Calculated properties

compound, space group, system, functional, result
K₂CdTe₂, No. 72, V_Te (q = 0), r²SCAN+rVV10, change of the net moment by a vacancy 0.00 μB
CoNi₃Si₈, No. 221, single phosphorus impurity atom, r2SCAN, heat of solution of P 0.54 eV; heat of solution of P at saturation 0.87 eV; change of volume by one atom of P 1.7 Å³
Sm₃Cu₃Sb₄, No. 220, Mgᵢ, "the study of a defect (r²SCAN, against HSE06's band edges)", "defect's formation energy in mid-gap, under the growth that favours it 3.75 eV; interstitial's formation energy in mid-gap, from its element 2.92 eV"
Y₂O₂(TeO₃), No. 14, -, HSE06, calculated least direct gap 4.82 eV; calculated band gap with spin-orbit coupling 4.78 eV
W₁₅Mo₁₆Fe, No. 216, -, PBEsol, bulk modulus 295 GPa
La4Te3S, R-3m, (01-18) surface, r2SCAN, surface energy 0.48 J/m²
Ag8Pd(BC4N4)7(CN)4, P1, -, r2SCAN, density 2.19 g/cm³; energy above competing phases 602 meV/atom; cohesive energy 5.49 eV/atom
ZrCu, No. 8, (001) surface plane, "BEEF-vdW, on RPBE's structures", adsorption energy of O by BEEF-vdW -2.78 eV